Calculated properties

DFT (r2SCAN) predicts that the (110) surface of ZrPN3 (space group C2/c) (ending in N over Zr) has an energy of occupied surface states above the valence band maximum of 0.30 eV and a directionally averaged tensile surface stress of 2.9 N/m.
DFT (r2SCAN) predicts that the (100) surface of InBF4 (space group Pnma) (ending in F (out of BF) over B (out of BF) and 2 F) has an energy of occupied surface states above the valence band maximum of 0.35 eV and a directionally averaged tensile surface stress of -0.2 N/m.
r²SCAN+U gives a (110) slab of NiMoO4 (nickel(II) molybdate) (space group Cmcm) (top layer O, then Mo and 3 O) an energy of occupied surface states above the valence band maximum of 0.77 eV and a directionally averaged tensile surface stress of 0.3 N/m.
DFT (r2SCAN) predicts that a (0001) slab of Al2(SeO4)3 (aluminium selenate) (space group R-3) (top layer Al, then 3 O and 3 O) has an energy of occupied surface states above the valence band maximum of 0.46 eV and a directionally averaged tensile surface stress of -0.8 N/m.
r²SCAN+U predicts that a (001)-oriented NaCrF6 surface (space group Pnma) (top layer F, then 2 F and Cr) has an energy of occupied surface states above the valence band maximum of 0.60 eV and a directionally averaged tensile surface stress of 0.1 N/m.
r²SCAN+U predicts that a (100)-oriented FeSnF4 surface (space group P-1) (top layer half a layer of Fe, then F) has an energy of occupied surface states above the valence band maximum of 0.20 eV and a directionally averaged tensile surface stress of -1.2 N/m.
DFT (r2SCAN) predicts that a (011)-oriented Sr5Zr3F22 surface (space group P2_12_12) (top layer 2 F, then F and F) has an energy of occupied surface states above the valence band maximum of 1.10 eV, an energy of the lowest unoccupied surface state below the CBM of 0.11 eV and a directionally averaged tensile surface stress of 0.8 N/m.
r²SCAN+rVV10 gives a (121)-oriented olivine-type Mg2SnSe4 surface (top layer Se (out of 3 Se), then 2 Se (out of 3 Se) and Se) an energy of occupied surface states above the valence band maximum of 0.35 eV and a directionally averaged tensile surface stress of 0.5 N/m.
DFT (r2SCAN) gives a (100)-oriented Mg2Ge2As3P surface (space group C2) (top layer half a layer of As, then MgGe) an energy of occupied surface states above the valence band maximum of 0.20 eV, an energy of the lowest unoccupied surface state below the CBM of 0.58 eV and a directionally averaged tensile surface stress of 1.1 N/m.
DFT (r2SCAN) gives a (310)-oriented In2AlN3 surface (space group Cmc2_1) (top layer N, then In) an energy of occupied surface states above the valence band maximum of 0.27 eV and a directionally averaged tensile surface stress of -1.3 N/m.
DFT (r2SCAN) gives a (011) slab of Na2Cr2O7 (sodium dichromate(VI)) (space group P-1) (top layer half a layer of O, then O, Cr, half a layer of O and Na2CrO3) an energy of occupied surface states above the valence band maximum of 0.22 eV and a directionally averaged tensile surface stress of 0.1 N/m.
DFT (r2SCAN) predicts that a (010)-oriented La3InO6 surface (space group Cmc2_1) (top layer 2 O, then O and In) has an energy of occupied surface states above the valence band maximum of 0.46 eV and a directionally averaged tensile surface stress of 1.4 N/m.
DFT (r2SCAN) gives a (110) slab of SrAlO(BO3) (space group Pccn) (top layer O, then O) an energy of occupied surface states above the valence band maximum of 0.49 eV and a directionally averaged tensile surface stress of 0.3 N/m.
DFT (r2SCAN) predicts that a (10-10)-oriented NaSm3SiS7 surface (space group P6_3) (top layer S, then S and Sm) (remark: 4f levels left out) has an energy of occupied surface states above the valence band maximum of 0.44 eV and a directionally averaged tensile surface stress of 0.8 N/m.
DFT (r2SCAN) predicts that a (001)-oriented Ga2Ge2O7 surface (space group P2_1/c) (top layer half a layer of O, then O) has an energy of occupied surface states above the valence band maximum of 0.98 eV and a directionally averaged tensile surface stress of 1.3 N/m.
DFT (r2SCAN) gives a (101)-oriented double perovskite strontium magnesium molybdenum oxide surface (space group I4/m) (top layer half a layer of Mg, then O) an energy of occupied surface states above the valence band maximum of 0.10 eV and a directionally averaged tensile surface stress of -1.2 N/m.
DFT (r2SCAN) gives the (110) surface of zinc-blende GaN (space group F-43m) (ending in GaN over GaN) an energy of occupied surface states above the valence band maximum of 0.17 eV and a directionally averaged tensile surface stress of -0.5 N/m.
DFT (r2SCAN) gives a (11-20)-oriented 24R-carborundum surface (top layer SiC, then SiC) an energy of occupied surface states above the valence band maximum of 0.48 eV, an energy of the lowest unoccupied surface state below the CBM of 0.69 eV and a directionally averaged tensile surface stress of -1.1 N/m.
DFT (r2SCAN) predicts that a (11-20)-oriented Rb2PtC2 surface (space group P-3m1) (top layer Rb2PtC2, then Rb2PtC2) has an energy of occupied surface states above the valence band maximum of 0.48 eV and a directionally averaged tensile surface stress of 0.0 N/m.
DFT (r2SCAN) gives a (110)-oriented ZnAlON surface (space group Pmc2_1) (top layer ZnAlON, then ZnAlON) an energy of occupied surface states above the valence band maximum of 0.55 eV, an energy of the lowest unoccupied surface state below the CBM of 0.14 eV and a directionally averaged tensile surface stress of -1.4 N/m.
r²SCAN+rVV10 gives a (010) slab of In2Te3 (indium sesquitelluride) (space group Imm2) (top layer half a layer of Te, then Te and In) an energy of occupied surface states above the valence band maximum of 0.43 eV and a directionally averaged tensile surface stress of -0.5 N/m.
r²SCAN+U predicts that a (010)-oriented Cu2Fe2Ge4O13 surface (space group P2_1/m) (top layer half a layer of Cu, then Fe, 4 O, Ge4O5, 4 O, Fe, 2 Cu and Fe) has an energy of occupied surface states above the valence band maximum of 0.40 eV and a directionally averaged tensile surface stress of 0.4 N/m.
r²SCAN+U gives a (101)-oriented α-manganese(IV) fluoride surface (top layer 2 F (out of 3 F), then F, F (out of 3 F) and Mn) an energy of occupied surface states above the valence band maximum of 0.53 eV, an energy of the lowest unoccupied surface state below the CBM of 0.36 eV and a directionally averaged tensile surface stress of -0.1 N/m.
DFT (r2SCAN) predicts that a (211) slab of Sr2B2O5 (distrontium diborate) (space group P2_1/c) (top layer 2 O, then 2 O and Sr2B2O2) has an energy of occupied surface states above the valence band maximum of 0.39 eV, an energy of the lowest unoccupied surface state below the CBM of 0.22 eV and a directionally averaged tensile surface stress of 0.4 N/m.